First-principles data

Crystal; Space group; Case; Method; Result
SrPb4Se4S; Immm; -; PET-OMat-S (machine-learned potential); compression modulus 46 GPa
ZrSeTe; P21/m; sheet, 2 layers; r²SCAN+D3(BJ); ionization energy 5.1 eV
Sr3GeO; Pnma; -; PBEsol; m_e* 0.12 m_e
PoSe3; Im-3m; -; PET-MAD-S 1.6 (machine-learned potential); "transverse wave speed c_T in a polycrystalline solid 1.453 km s⁻¹; Θ_D (elastic) 165.2 K"